DFT results

According to PBEsol (partly with r2SCAN force constants) + T-matrix and Boltzmann transport, Ta substituting for C in 4H-SiC (4H, C(k) site, charge state +2, 1 unpaired electron, off-center Ta, free-carrier scattering neglected, defect concentration 1×10²⁰ cm⁻³, directionally averaged) (remark: the same calculation in r2SCAN missed its lab check on dopants that give free carriers; leaves out scattering by the defect's spin or reorientation; from a small supercell, whose images affect the defect strongly) has a κ_lat at 300 K with the defects modeled as pure mass disorder of 127 W m-1 K-1. At the r2SCAN + T-matrix and Boltzmann transport level, Cd substituting for Ga in β-Ga₂O₃ [#12] (q = -1 defects on Ga(oct) sites at 1E20/cm³, excl. free-carrier scattering, directional avg.) (remark: this method missed its lab check on dopants that give free carriers; the defect's scattering is probably a little low) shows a κL (300 K, boundary MFP 20 nm) of 5.37 W m-1 K-1, a κL (300 K, boundary MFP 100 nm) of 8.30 W m-1 K-1 and a κL (300 K, boundary MFP 1000 nm) of 12.4 W m-1 K-1.